Relaxed structures from a DFT study of these cases:
- an N vacancy with added 2 H near the interface of pseudomorphic Al0.25Ga0.75N on GaN(0001)
- an N vacancy near the interface of pseudomorphic Al0.25Ga0.75N on GaN(0001)

They can include metastable forms and reference structures, such as a clean host or a free molecule. Learned potentials proposed many of the starting structures, and made any amorphous part.

A periodic cell (Al20Ga140H2N159, charge +3), relaxed in r2SCAN:
321
Lattice="12.7344 0 0 0 11.0283 0 0 0 25.7721" pbc="T T T"
N -0.001 1.842 0.725
N 3.183 1.839 0.677
N 6.367 1.84 0.725
N 9.551 1.84 0.679
N 1.589 4.595 0.725
N 4.776 4.595 0.723
N 7.959 4.595 0.726
N 11.144 4.595 0.725
N -0.001 7.352 0.677
N 3.182 7.354 0.722
N 6.367 7.353 0.678
N 9.552 7.355 0.723
N 1.592 10.109 0.722
N 4.773 10.108 0.722
N 7.96 10.109 0.722
N 11.141 10.11 0.722
Ga 1.596 0.923 1.343
Ga 4.769 0.922 1.343
Ga 7.964 0.923 1.344
Ga 11.137 0.923 1.344
Ga 3.183 3.671 1.344
Ga 9.551 3.671 1.346
Ga 1.586 6.437 1.345
Ga 4.78 6.438 1.342
Ga 7.954 6.438 1.344
Ga 11.147 6.437 1.345
Ga -0.001 9.185 1.343
Ga 6.367 9.186 1.343
Ga -0.001 3.678 1.359
Ga 6.367 3.677 1.355
Ga 3.183 9.191 1.355
Ga 9.55 9.192 1.354
N 1.592 0.924 3.302
N 4.771 0.923 3.3
N 7.959 0.923 3.302
N 11.139 0.924 3.303
N 3.181 3.677 3.303
N 6.365 3.68 3.309
N 9.55 3.678 3.308
N 12.732 3.68 3.317
N 1.588 6.438 3.304
N 4.775 6.438 3.3
N 7.955 6.438 3.303
N 11.143 6.437 3.308
N 3.182 9.194 3.307
N 6.365 9.192 3.299
N 9.549 9.194 3.308
N 12.733 9.192 3.302
Ga -0.001 1.839 3.927
Ga 3.183 1.841 3.93
Ga 6.364 1.84 3.925
Ga 9.548 1.839 3.93
Ga 1.593 4.6 3.927
Ga 4.773 4.6 3.925
Ga 7.955 4.6 3.926
Ga 11.14 4.599 3.931
Ga 0 7.358 3.929
Ga 3.184 7.356 3.926
Ga 6.364 7.357 3.928
Ga 9.547 7.357 3.925
Ga 1.591 10.114 3.925
Ga 4.775 10.114 3.926
Ga 7.955 10.113 3.925
Ga 11.141 10.113 3.925
N -0.001 1.843 5.897
N 3.182 1.843 5.893
N 6.363 1.843 5.888
N 9.547 1.841 5.898
N 1.591 4.601 5.897
N 4.772 4.601 5.889
N 7.954 4.601 5.894
N 11.139 4.601 5.914
N 3.182 7.359 5.889
N 6.364 7.358 5.889
N 9.546 7.36 5.893
N 12.733 7.361 5.896
N 1.591 10.117 5.889
N 4.774 10.115 5.888
N 7.954 10.114 5.888
N 11.139 10.117 5.889
Ga 1.595 0.923 6.511
Ga 4.774 0.922 6.511
Ga 7.949 0.921 6.508
Ga 11.14 0.923 6.509
Ga 0.007 3.676 6.497
Ga 3.187 3.68 6.508
Ga 6.359 3.679 6.508
Ga 9.534 3.676 6.498
Ga 1.595 6.443 6.506
Ga 4.773 6.439 6.509
Ga 7.951 6.441 6.507
Ga 11.138 6.454 6.495
Ga -0.001 9.205 6.506
Ga 3.184 9.198 6.508
Ga 6.362 9.196 6.51
Ga 9.545 9.202 6.508
N 1.59 0.93 8.482
N 4.772 0.926 8.477
N 7.95 0.925 8.473
N 11.142 0.928 8.482
N 3.181 3.682 8.478
N 6.361 3.68 8.477
N 9.54 3.68 8.5
N 12.732 3.684 8.508
N 1.591 6.445 8.477
N 4.773 6.439 8.474
N 7.952 6.442 8.475
N 11.136 6.449 8.496
N 3.182 9.201 8.476
N 6.361 9.197 8.475
N 9.547 9.203 8.477
N 12.732 9.207 8.471
Ga 11.132 4.607 8.939
Ga 0 1.83 9.092
Ga 3.187 1.843 9.097
Ga 6.36 1.842 9.1
Ga 9.54 1.823 9.086
Ga 1.608 4.614 9.08
Ga 4.772 4.606 9.095
Ga 7.934 4.612 9.091
Ga 0.01 7.378 9.077
Ga 3.191 7.366 9.091
Ga 6.358 7.363 9.097
Ga 9.527 7.372 9.089
Ga 1.594 10.118 9.095
Ga 4.774 10.118 9.101
Ga 7.946 10.116 9.095
Ga 11.139 10.115 9.097
N 0.011 7.393 11.038
N 0.009 1.827 11.085
N 3.185 1.848 11.065
N 6.362 1.843 11.068
N 9.537 1.813 11.051
N 1.622 4.622 11.065
N 4.771 4.608 11.065
N 7.937 4.611 11.06
N 3.19 7.363 11.057
N 6.362 7.356 11.061
N 9.529 7.374 11.057
N 1.596 10.12 11.064
N 4.775 10.118 11.068
N 7.942 10.113 11.061
N 11.141 10.123 11.066
N 11.165 4.591 11.231
Ga 1.62 0.909 11.696
Ga 4.775 0.92 11.7
Ga 7.933 0.904 11.701
Ga 11.131 0.92 11.697
Ga 0.124 3.627 11.664
Ga 9.422 3.599 11.67
Ga 3.211 3.676 11.691
Ga 6.343 3.677 11.687
Ga 4.775 6.444 11.696
Ga 7.943 6.448 11.702
Ga 1.597 6.479 11.668
Ga 11.146 6.594 11.669
Ga 0.007 9.228 11.696
Ga 3.189 9.197 11.685
Ga 6.357 9.19 11.699
Ga 9.533 9.222 11.684
H 11.084 4.635 12.253
N 9.546 3.646 13.645
N 6.344 3.678 13.641
N 1.523 6.466 13.621
N 11.161 6.462 13.646
N 3.171 9.185 13.639
N 9.546 9.208 13.634
N 1.624 0.948 13.669
N 4.735 0.943 13.669
N 7.987 0.946 13.663
N 11.113 0.966 13.66
N 3.125 3.656 13.671
N 4.792 6.448 13.666
N 7.919 6.458 13.662
N 6.361 9.157 13.663
N 12.725 9.171 13.659
Ga 1.442 4.588 14.08
Ga 0.005 1.774 14.297
Al 3.187 1.85 14.267
Ga 6.36 1.837 14.286
Al 9.539 1.838 14.281
Ga 4.746 4.603 14.274
Ga 7.919 4.613 14.282
Ga 3.172 7.343 14.273
Al 6.352 7.358 14.272
Ga 9.515 7.385 14.29
Al 12.724 7.376 14.268
Ga 1.592 10.098 14.291
Ga 4.769 10.104 14.275
Ga 7.945 10.116 14.287
Ga 11.135 10.111 14.288
Ga 11.006 4.679 14.375
H 2.045 3.949 16.129
N 1.305 4.644 16.064
N 3.2 1.829 16.172
N 9.547 1.841 16.165
N 6.368 1.872 16.244
N 12.729 1.887 16.222
N 4.861 4.58 16.237
N 7.945 4.589 16.227
N 6.363 7.343 16.163
N 3.175 7.369 16.227
N 9.544 7.398 16.235
N 12.721 7.361 16.154
N 1.621 10.101 16.239
N 4.743 10.063 16.23
N 7.985 10.09 16.237
N 11.107 10.098 16.234
N 11.116 4.593 16.254
Ga 1.571 6.47 16.841
Al 3.178 9.18 16.849
Ga 1.599 0.919 16.876
Ga 4.814 0.851 16.862
Ga 7.966 0.91 16.863
Ga 11.117 0.913 16.863
Al 6.439 3.673 16.853
Ga 9.513 3.652 16.883
Al 12.623 3.658 16.864
Ga 4.784 6.448 16.869
Ga 7.951 6.446 16.863
Ga 11.135 6.477 16.877
Ga 6.373 9.168 16.857
Al 9.544 9.198 16.853
Ga 12.728 9.195 16.859
Ga 3.617 3.448 17.054
N 6.369 3.673 18.734
N 12.73 3.67 18.724
N 3.18 9.181 18.731
N 9.551 9.189 18.734
N 1.623 0.937 18.809
N 4.742 0.93 18.804
N 7.993 0.936 18.806
N 11.112 0.937 18.801
N 9.55 3.634 18.813
N 1.558 6.433 18.778
N 4.809 6.449 18.809
N 7.927 6.449 18.806
N 11.173 6.45 18.807
N -0.001 9.146 18.8
N 6.368 9.149 18.802
N 3.213 3.619 18.86
Ga 6.373 1.838 19.435
Al 9.55 1.831 19.43
Ga 12.73 1.838 19.436
Ga 1.576 4.588 19.418
Ga 7.958 4.595 19.44
Ga 11.143 4.594 19.437
Al 0 7.347 19.42
Ga 3.182 7.353 19.426
Al 6.372 7.354 19.427
Ga 9.547 7.363 19.433
Ga 1.596 10.093 19.428
Ga 4.77 10.088 19.431
Ga 7.966 10.102 19.428
Ga 11.136 10.1 19.428
Al 3.183 1.796 19.467
Ga 4.822 4.616 19.479
N 3.185 1.827 21.326
N 9.553 1.835 21.306
N 0.005 7.345 21.296
N 6.369 7.349 21.305
N 0.001 1.873 21.374
N 6.367 1.873 21.376
N 1.563 4.567 21.358
N 4.815 4.576 21.398
N 7.928 4.573 21.379
N 11.178 4.573 21.373
N 3.182 7.384 21.368
N 9.552 7.387 21.374
N 1.624 10.086 21.37
N 4.743 10.084 21.373
N 7.993 10.088 21.373
N 11.111 10.087 21.371
Ga 1.593 0.914 22.001
Ga 4.776 0.913 22.001
Ga 7.968 0.919 21.992
Ga 11.135 0.918 21.993
Al 0.002 3.672 21.99
Ga 3.184 3.663 21.998
Al 6.375 3.67 22.004
Ga 9.553 3.663 21.994
Ga 1.586 6.431 21.989
Ga 4.784 6.444 22.001
Ga 7.954 6.436 21.995
Ga 11.151 6.436 21.991
Ga 0 9.176 21.988
Al 3.182 9.186 21.988
Ga 6.37 9.179 21.991
Al 9.552 9.188 21.989
N 1.625 0.936 23.942
N 4.743 0.936 23.943
N 7.995 0.938 23.938
N 11.109 0.938 23.939
N 3.183 3.635 23.94
N 9.553 3.635 23.939
N 0.002 3.675 23.873
N 6.37 3.673 23.884
N 1.557 6.449 23.934
N 4.81 6.454 23.943
N 7.925 6.452 23.94
N 11.178 6.452 23.936
N 0 9.147 23.935
N 6.368 9.149 23.937
N 3.183 9.188 23.873
N 9.552 9.189 23.874
Ga -0.001 1.842 24.548
Ga 1.587 4.591 24.549
Ga 4.78 4.592 24.548
Ga 11.148 4.592 24.547
Ga 3.182 7.356 24.547
Ga 9.552 7.356 24.546
Ga 1.595 10.103 24.547
Ga 4.771 10.103 24.547
Ga 7.964 10.106 24.545
Ga 11.139 10.105 24.545
Al 3.184 1.836 24.555
Ga 6.369 1.84 24.551
Al 9.552 1.837 24.555
Ga 7.958 4.592 24.55
Al 0 7.35 24.553
Al 6.369 7.352 24.556

A periodic cell (Al20Ga140H2N159, charge +3), relaxed in r2SCAN:
321
Lattice="12.7344 0 0 0 11.0283 0 0 0 25.7721" pbc="T T T"
N -0.001 1.843 0.721
N 3.181 1.84 0.674
N 6.366 1.84 0.717
N 9.551 1.84 0.674
N 1.588 4.595 0.722
N 4.775 4.594 0.719
N 7.957 4.594 0.719
N 11.144 4.595 0.722
N -0.001 7.352 0.676
N 3.181 7.354 0.719
N 6.366 7.351 0.671
N 9.551 7.354 0.719
N 1.591 10.11 0.719
N 4.772 10.109 0.716
N 7.96 10.109 0.716
N 11.141 10.11 0.719
Ga 1.595 0.924 1.336
Ga 4.768 0.923 1.332
Ga 7.963 0.923 1.332
Ga 11.137 0.924 1.336
Ga 3.182 3.671 1.337
Ga 6.366 3.677 1.345
Ga 9.55 3.671 1.337
Ga 1.585 6.436 1.338
Ga 4.779 6.436 1.334
Ga 7.953 6.436 1.334
Ga 11.146 6.436 1.338
Ga -0.001 9.185 1.336
Ga 3.182 9.191 1.345
Ga 6.366 9.185 1.33
Ga 9.55 9.191 1.345
Ga 12.733 3.678 1.351
N 1.59 0.925 3.301
N 4.77 0.922 3.295
N 7.961 0.922 3.295
N 11.141 0.925 3.301
N 3.18 3.676 3.304
N 6.366 3.679 3.305
N 9.552 3.676 3.304
N 12.733 3.68 3.315
N 1.588 6.435 3.306
N 4.775 6.435 3.297
N 7.957 6.435 3.297
N 11.144 6.435 3.306
N 3.181 9.192 3.303
N 6.366 9.189 3.292
N 9.55 9.192 3.303
N 12.733 9.19 3.301
Ga -0.001 1.842 3.925
Ga 3.183 1.839 3.925
Ga 6.366 1.838 3.913
Ga 9.549 1.839 3.925
Ga 1.591 4.597 3.927
Ga 4.773 4.598 3.918
Ga 7.959 4.598 3.918
Ga 11.141 4.597 3.927
Ga -0.001 7.355 3.925
Ga 3.184 7.355 3.918
Ga 6.366 7.354 3.917
Ga 9.549 7.354 3.918
Ga 1.591 10.114 3.916
Ga 4.776 10.111 3.913
Ga 7.956 10.111 3.913
Ga 11.141 10.114 3.916
N 3.182 1.841 5.896
N 6.366 1.839 5.879
N 9.55 1.841 5.896
N -0.001 1.852 5.903
N 1.589 4.598 5.911
N 4.772 4.597 5.89
N 7.96 4.596 5.89
N 11.143 4.598 5.911
N -0.001 7.357 5.901
N 3.182 7.356 5.889
N 6.366 7.352 5.882
N 9.55 7.356 5.889
N 1.592 10.119 5.885
N 4.776 10.11 5.879
N 7.956 10.11 5.879
N 11.14 10.119 5.884
Ga 1.588 0.924 6.507
Ga 4.779 0.916 6.495
Ga 7.952 0.916 6.495
Ga 11.144 0.924 6.507
Ga 3.188 3.675 6.503
Ga 6.366 3.673 6.495
Ga 9.544 3.675 6.503
Ga 12.733 3.682 6.519
Ga 1.596 6.443 6.5
Ga 4.777 6.437 6.498
Ga 7.955 6.437 6.498
Ga 11.136 6.442 6.5
Ga -0.001 9.207 6.493
Ga 3.184 9.199 6.497
Ga 6.366 9.19 6.497
Ga 9.548 9.199 6.497
N 1.579 0.932 8.483
N 4.779 0.915 8.463
N 7.952 0.914 8.463
N 11.152 0.932 8.483
N 3.181 3.675 8.499
N 6.366 3.671 8.468
N 9.55 3.675 8.498
N 1.595 6.442 8.496
N 4.775 6.434 8.47
N 7.957 6.433 8.47
N 11.137 6.442 8.496
N -0.001 9.21 8.46
N 3.182 9.2 8.469
N 6.366 9.184 8.464
N 9.55 9.2 8.469
N 12.733 3.705 8.555
Ga 1.615 4.615 9.049
Ga -0.001 7.384 9.048
Ga 3.19 1.816 9.071
Ga 6.366 1.832 9.088
Ga 9.542 1.816 9.071
Ga 12.733 1.845 9.123
Ga 4.787 4.601 9.077
Ga 7.945 4.601 9.077
Ga 11.116 4.615 9.051
Ga 3.201 7.369 9.08
Ga 6.366 7.353 9.09
Ga 9.531 7.369 9.08
Ga 1.593 10.117 9.086
Ga 4.783 10.107 9.085
Ga 7.949 10.107 9.085
Ga 11.139 10.117 9.086
N 3.201 1.771 11.037
N 9.531 1.77 11.037
N 4.782 4.593 11.049
N 7.95 4.593 11.049
N -0.001 7.435 11.015
N 6.366 1.829 11.057
N 12.733 1.836 11.11
N 6.366 7.329 11.054
N 3.198 7.361 11.051
N 9.535 7.36 11.051
N 1.6 10.115 11.056
N 4.793 10.089 11.051
N 7.94 10.089 11.051
N 11.132 10.115 11.056
N 1.559 4.574 11.185
N 11.174 4.576 11.183
Ga 1.604 0.902 11.701
Ga 4.804 0.872 11.701
Ga 7.927 0.871 11.701
Ga 11.128 0.901 11.702
Ga 3.352 3.523 11.681
Ga 9.377 3.521 11.682
Ga 6.365 3.662 11.685
Ga 4.78 6.429 11.704
Ga 7.952 6.429 11.704
Ga 1.567 6.646 11.686
Ga 11.166 6.645 11.686
Ga 3.203 9.211 11.686
Ga 6.366 9.16 11.701
Ga 9.53 9.21 11.686
Ga -0.001 9.266 11.702
Ga 12.732 3.587 11.897
H 1.979 4.809 12.091
H 10.746 4.807 12.087
N 3.175 3.627 13.633
N 9.557 3.627 13.633
N 6.366 3.665 13.629
N 1.551 6.443 13.634
N 11.182 6.442 13.634
N 3.181 9.187 13.63
N 9.552 9.185 13.63
N 1.623 0.937 13.658
N 4.742 0.929 13.655
N 7.99 0.928 13.655
N 11.109 0.936 13.658
N 4.803 6.442 13.658
N 7.93 6.441 13.658
N -0.001 9.15 13.655
N 6.366 9.145 13.658
Ga -0.001 1.749 14.305
Al 3.191 1.817 14.286
Ga 6.366 1.825 14.293
Al 9.541 1.817 14.286
Ga 1.653 4.622 14.328
Ga 4.793 4.598 14.297
Ga 7.938 4.598 14.297
Ga 11.082 4.621 14.326
Al 6.366 7.349 14.277
Al -0.001 7.358 14.289
Ga 3.205 7.361 14.297
Ga 9.527 7.36 14.297
Ga 1.597 10.089 14.299
Ga 4.781 10.101 14.294
Ga 7.951 10.1 14.294
Ga 11.135 10.089 14.299
N 3.184 1.834 16.16
N 9.548 1.834 16.16
N -0.001 1.881 16.215
N 6.366 1.868 16.234
N 1.553 4.569 16.221
N 4.802 4.571 16.232
N 7.93 4.57 16.232
N 11.18 4.569 16.221
N -0.001 7.349 16.159
N 6.366 7.343 16.16
N 3.179 7.381 16.232
N 9.553 7.381 16.232
N 1.621 10.089 16.236
N 4.743 10.084 16.235
N 7.989 10.084 16.235
N 11.111 10.089 16.236
Ga 1.61 0.916 16.863
Ga 4.774 0.912 16.862
Ga 7.958 0.912 16.862
Ga 11.122 0.915 16.863
Ga 3.198 3.652 16.868
Al 6.366 3.667 16.854
Ga 9.534 3.652 16.867
Al 12.733 3.668 16.858
Ga 1.583 6.45 16.869
Ga 4.784 6.433 16.863
Ga 7.948 6.433 16.863
Ga 11.149 6.449 16.868
Ga -0.001 9.185 16.866
Al 3.185 9.188 16.856
Ga 6.366 9.175 16.86
Al 9.546 9.187 16.856
N 6.366 3.673 18.732
N 12.733 3.673 18.726
N 3.181 9.186 18.733
N 9.551 9.186 18.733
N 1.621 0.937 18.798
N 4.74 0.935 18.802
N 7.992 0.935 18.802
N 11.111 0.936 18.798
N 3.179 3.636 18.799
N 9.553 3.636 18.799
N 1.557 6.445 18.799
N 4.806 6.448 18.801
N 7.926 6.448 18.801
N 11.175 6.446 18.799
N 6.366 9.148 18.802
N 12.733 9.147 18.802
Ga -0.001 1.842 19.427
Al 3.183 1.833 19.421
Ga 6.366 1.841 19.424
Al 9.549 1.833 19.421
Ga 1.584 4.588 19.428
Ga 4.782 4.589 19.425
Ga 7.95 4.589 19.425
Ga 11.148 4.588 19.428
Al -0.001 7.349 19.423
Al 6.366 7.35 19.42
Ga 3.185 7.357 19.426
Ga 9.547 7.357 19.426
Ga 1.597 10.101 19.425
Ga 4.769 10.101 19.424
Ga 7.963 10.102 19.424
Ga 11.134 10.101 19.425
N 3.181 1.836 21.299
N 9.551 1.836 21.299
N -0.001 7.35 21.3
N 6.366 7.349 21.3
N -0.001 1.875 21.369
N 6.366 1.874 21.369
N 1.557 4.574 21.369
N 4.806 4.573 21.369
N 7.926 4.573 21.369
N 11.175 4.574 21.369
N 3.181 7.387 21.369
N 9.551 7.387 21.369
N 1.623 10.089 21.369
N 4.741 10.088 21.369
N 7.991 10.088 21.369
N 11.109 10.089 21.369
Ga 1.598 0.921 21.985
Ga 4.767 0.921 21.983
Ga 7.965 0.921 21.983
Ga 11.134 0.921 21.985
Ga 3.182 3.666 21.985
Al 6.366 3.674 21.983
Ga 9.549 3.666 21.985
Al 12.733 3.674 21.986
Ga 1.584 6.435 21.986
Ga 4.781 6.435 21.984
Ga 7.951 6.435 21.983
Ga 11.149 6.435 21.986
Ga -0.001 9.181 21.984
Al 3.182 9.188 21.983
Ga 6.366 9.18 21.982
Al 9.55 9.188 21.983
N 1.625 0.939 23.934
N 4.739 0.939 23.933
N 7.993 0.939 23.933
N 11.107 0.939 23.934
N 3.181 3.636 23.934
N 9.55 3.636 23.934
N 6.366 3.676 23.87
N 12.733 3.676 23.873
N 1.555 6.452 23.935
N 4.808 6.452 23.933
N 7.924 6.452 23.933
N 11.177 6.452 23.935
N 6.366 9.149 23.932
N 12.733 9.149 23.934
N 3.181 9.189 23.87
N 9.55 9.189 23.87
Ga -0.001 1.842 24.539
Al 3.182 1.838 24.546
Ga 6.366 1.842 24.536
Al 9.55 1.838 24.546
Ga 1.587 4.592 24.54
Ga 4.778 4.592 24.537
Ga 7.954 4.592 24.537
Ga 11.145 4.592 24.54
Al -0.001 7.351 24.548
Ga 3.182 7.356 24.538
Al 6.366 7.351 24.544
Ga 9.55 7.356 24.538
Ga 1.594 10.107 24.538
Ga 4.77 10.106 24.535
Ga 7.962 10.106 24.535
Ga 11.138 10.107 24.538

A periodic cell (Al20Ga140H2N159, charge +2, net moment 1 μB), relaxed in r2SCAN:
321
Lattice="12.7344 0 0 0 11.0283 0 0 0 25.7721" pbc="T T T"
N 0 1.841 0.728
N 3.185 1.839 0.683
N 6.368 1.841 0.726
N 9.551 1.839 0.681
N 1.591 4.595 0.729
N 4.778 4.595 0.727
N 7.959 4.596 0.725
N 11.145 4.595 0.728
N 0 7.353 0.683
N 3.184 7.355 0.727
N 6.369 7.353 0.678
N 9.551 7.355 0.725
N 1.593 10.109 0.728
N 4.775 10.109 0.725
N 7.961 10.11 0.722
N 11.141 10.109 0.726
Ga 1.597 0.924 1.346
Ga 4.772 0.923 1.345
Ga 7.965 0.923 1.345
Ga 11.137 0.924 1.346
Ga 3.185 3.672 1.347
Ga 9.551 3.671 1.346
Ga 1.587 6.438 1.347
Ga 4.782 6.438 1.345
Ga 7.954 6.438 1.344
Ga 11.147 6.438 1.347
Ga 0 9.186 1.346
Ga 6.369 9.186 1.343
Ga 0.001 3.678 1.359
Ga 6.369 3.678 1.357
Ga 3.185 9.192 1.356
Ga 9.55 9.192 1.356
N 1.593 0.929 3.304
N 4.775 0.928 3.302
N 7.962 0.928 3.301
N 11.141 0.929 3.303
N 0.001 3.684 3.314
N 3.185 3.682 3.306
N 6.369 3.683 3.309
N 9.553 3.681 3.304
N 1.591 6.441 3.306
N 4.779 6.442 3.302
N 7.958 6.441 3.3
N 11.144 6.441 3.305
N 0 9.196 3.303
N 3.185 9.199 3.308
N 6.368 9.196 3.299
N 9.55 9.198 3.308
Ga 0 1.845 3.931
Ga 3.185 1.845 3.933
Ga 6.369 1.845 3.929
Ga 9.55 1.845 3.934
Ga 1.595 4.603 3.931
Ga 4.778 4.604 3.928
Ga 7.961 4.604 3.928
Ga 11.142 4.603 3.931
Ga 0 7.362 3.931
Ga 3.187 7.361 3.927
Ga 6.37 7.361 3.93
Ga 9.549 7.36 3.928
Ga 1.593 10.119 3.925
Ga 4.779 10.118 3.927
Ga 7.958 10.118 3.929
Ga 11.142 10.119 3.927
N 3.186 1.85 5.894
N -0.001 1.854 5.897
N 6.369 1.851 5.888
N 9.55 1.851 5.894
N 1.595 4.609 5.9
N 4.78 4.608 5.89
N 7.963 4.608 5.888
N 11.144 4.608 5.897
N 0 7.369 5.893
N 3.188 7.369 5.888
N 6.371 7.366 5.887
N 9.549 7.367 5.889
N 1.593 10.126 5.885
N 4.779 10.123 5.886
N 7.957 10.124 5.888
N 11.141 10.127 5.887
Ga 1.592 0.932 6.51
Ga 4.781 0.93 6.511
Ga 7.957 0.932 6.516
Ga 11.139 0.933 6.513
Ga 0.001 3.691 6.513
Ga 3.193 3.688 6.507
Ga 6.374 3.687 6.511
Ga 9.548 3.688 6.513
Ga 4.781 6.448 6.505
Ga 7.958 6.445 6.511
Ga 1.597 6.454 6.501
Ga 11.139 6.451 6.504
Ga 0 9.214 6.503
Ga 3.186 9.211 6.507
Ga 6.368 9.204 6.513
Ga 9.548 9.208 6.508
N 1.587 0.939 8.478
N 4.78 0.935 8.473
N 7.957 0.938 8.479
N 11.14 0.94 8.482
N 0.006 3.701 8.503
N 3.197 3.691 8.481
N 6.378 3.691 8.476
N 9.552 3.691 8.481
N 7.956 6.445 8.474
N 1.599 6.465 8.473
N 4.782 6.452 8.466
N 11.136 6.459 8.472
N 0 9.225 8.464
N 3.184 9.222 8.472
N 6.366 9.206 8.475
N 9.547 9.215 8.472
Ga 1.617 4.629 9.049
Ga 3.188 1.842 9.085
Ga 12.731 1.845 9.086
Ga 6.367 1.855 9.105
Ga 9.545 1.852 9.104
Ga 4.797 4.62 9.084
Ga 7.963 4.612 9.108
Ga 11.128 4.626 9.072
Ga 3.205 7.386 9.076
Ga 6.371 7.371 9.1
Ga 9.535 7.38 9.084
Ga 12.73 7.391 9.058
Ga 1.592 10.13 9.102
Ga 4.782 10.13 9.103
Ga 7.952 10.129 9.101
Ga 11.138 10.127 9.097
N 3.18 1.835 11.048
N 4.809 4.623 11.05
N 3.216 7.401 11.038
N 9.531 7.383 11.043
N 12.725 7.409 11.015
N 6.359 1.858 11.07
N 9.545 1.853 11.069
N 12.722 1.866 11.09
N 7.979 4.609 11.08
N 11.132 4.641 11.075
N 1.647 4.655 11.075
N 6.37 7.366 11.061
N 1.586 10.143 11.071
N 4.782 10.132 11.067
N 7.945 10.13 11.062
N 11.136 10.131 11.062
Ga 12.728 3.719 11.512
Ga 3.273 3.653 11.623
Ga 11.134 6.506 11.62
Ga 1.602 6.57 11.6
Ga 1.589 0.944 11.708
Ga 4.778 0.929 11.708
Ga 7.942 0.931 11.697
Ga 11.118 0.925 11.703
Ga 6.387 3.691 11.701
Ga 9.553 3.679 11.709
Ga 7.956 6.45 11.698
Ga 4.785 6.456 11.696
Ga 3.191 9.231 11.691
Ga 6.363 9.2 11.703
Ga 9.532 9.217 11.681
Ga 12.727 9.233 11.697
Ga 1.436 4.574 13.478
N 3.14 3.651 13.617
N 1.546 6.49 13.591
N 11.153 6.664 13.583
N 3.166 9.196 13.643
N 9.51 9.217 13.633
N 7.934 0.926 13.661
N 11.063 0.88 13.667
N 1.578 0.972 13.68
N 4.705 0.951 13.671
N 9.571 3.591 13.677
N 6.359 3.688 13.653
N 7.921 6.445 13.665
N 4.79 6.451 13.659
N 6.342 9.149 13.667
N 12.732 9.176 13.663
H 10.994 5.709 13.883
Ga 6.332 1.847 14.294
Al 9.484 1.761 14.279
Al 3.152 1.857 14.287
Ga 4.75 4.608 14.29
Ga 7.971 4.596 14.303
Ga 3.183 7.349 14.285
Al 6.35 7.347 14.275
Al 0.033 7.396 14.276
Ga 9.473 7.417 14.296
Ga 1.589 10.111 14.299
Ga 4.76 10.115 14.292
Ga 7.916 10.11 14.294
Ga 11.115 10.065 14.3
Ga 12.675 1.7 14.382
Ga 11.33 3.839 14.462
H 1.683 4.534 15.452
N 3.176 1.832 16.178
N 9.546 1.812 16.17
N 6.36 1.863 16.247
N 4.798 4.562 16.242
N 7.934 4.562 16.247
N 0.007 7.33 16.157
N 6.361 7.334 16.166
N 3.175 7.37 16.236
N 9.55 7.366 16.235
N 1.62 10.075 16.248
N 4.738 10.079 16.244
N 7.982 10.073 16.245
N 11.103 10.063 16.249
N 0.003 1.82 16.317
N 11.205 4.512 16.263
N 1.569 4.546 16.459
Ga 11.151 6.412 16.834
Ga 1.623 0.887 16.902
Ga 4.77 0.904 16.865
Ga 7.947 0.9 16.869
Ga 11.106 0.877 16.898
Ga 3.245 3.621 16.936
Ga 9.524 3.637 16.885
Al 6.367 3.663 16.855
Ga 4.779 6.424 16.866
Ga 7.945 6.423 16.864
Ga 1.587 6.468 16.907
Al 3.185 9.175 16.857
Ga 6.359 9.166 16.861
Al 9.54 9.169 16.863
Ga 12.729 9.17 16.87
Al 12.726 3.609 16.966
N 6.367 3.664 18.74
N 3.182 9.172 18.741
N 9.547 9.171 18.744
N 1.631 0.917 18.839
N 4.74 0.923 18.814
N 7.989 0.923 18.814
N 11.104 0.916 18.833
N 0.003 3.649 18.811
N 9.551 3.62 18.82
N 1.559 6.441 18.837
N 4.806 6.437 18.812
N 7.924 6.437 18.809
N 11.177 6.426 18.788
N 6.364 9.137 18.809
N 12.732 9.133 18.813
N 3.196 3.617 18.859
Ga 6.365 1.833 19.431
Al 9.544 1.819 19.44
Ga 4.794 4.583 19.45
Ga 7.949 4.579 19.433
Ga 11.141 4.579 19.45
Ga 3.189 7.349 19.443
Al 6.367 7.34 19.425
Ga 9.551 7.339 19.424
Al 12.727 7.335 19.434
Ga 1.599 10.08 19.441
Ga 4.769 10.091 19.43
Ga 7.96 10.089 19.43
Ga 11.131 10.08 19.44
Ga 0 1.809 19.464
Al 3.191 1.815 19.456
Ga 1.596 4.579 19.464
N 3.184 1.824 21.33
N 9.55 1.827 21.317
N 6.367 7.341 21.307
N 12.729 7.339 21.313
N -0.001 1.858 21.401
N 6.367 1.867 21.38
N 1.562 4.566 21.4
N 4.812 4.568 21.392
N 7.926 4.565 21.379
N 11.173 4.567 21.39
N 3.185 7.38 21.387
N 9.552 7.377 21.373
N 1.623 10.075 21.386
N 4.742 10.079 21.379
N 7.991 10.079 21.378
N 11.109 10.076 21.384
Ga 1.6 0.907 22.006
Ga 4.773 0.91 21.999
Ga 7.963 0.912 21.993
Ga 11.131 0.908 22.002
Al -0.001 3.665 22.001
Ga 3.188 3.657 22.004
Al 6.37 3.666 21.997
Ga 9.548 3.658 21.998
Ga 1.584 6.431 22
Ga 4.785 6.429 21.998
Ga 7.952 6.427 21.99
Ga 11.146 6.428 22
Al 3.185 9.18 21.997
Ga 6.367 9.172 21.99
Al 9.548 9.177 21.99
Ga 12.732 9.169 21.998
N 4.743 0.933 23.946
N 7.994 0.933 23.942
N 11.106 0.932 23.948
N 9.55 3.631 23.945
N -0.001 3.671 23.886
N 6.369 3.671 23.882
N 1.557 6.449 23.947
N 4.811 6.449 23.946
N 7.925 6.448 23.939
N 11.177 6.448 23.946
N -0.001 9.144 23.946
N 6.367 9.145 23.94
N 3.184 9.185 23.883
N 9.55 9.183 23.877
N 1.627 0.932 23.951
N 3.185 3.631 23.95
Ga 6.369 1.838 24.549
Ga 7.955 4.589 24.548
Ga 3.184 7.353 24.55
Ga 9.55 7.352 24.548
Ga 4.773 10.102 24.548
Ga 7.963 10.102 24.545
Ga 11.137 10.101 24.549
Ga -0.001 1.837 24.551
Al 3.185 1.833 24.56
Al 9.55 1.833 24.558
Ga 1.588 4.589 24.551
Ga 4.782 4.589 24.55
Ga 11.146 4.588 24.551
Al 0 7.348 24.56
Al 6.369 7.349 24.555
Ga 1.596 10.101 24.552
